Simulation summary

At the r²SCAN level, Rh2MgYSi2 (P-3m1) shows an interband ε2 at 0.5 eV of 26, an interband ε2 at 0.75 eV of 32, an interband ε2 at 1 eV of 18, an interband ε2 at 1.25 eV of 11, an interband ε2 at 1.5 eV of 14 and an interband ε2 at 2 eV of 13.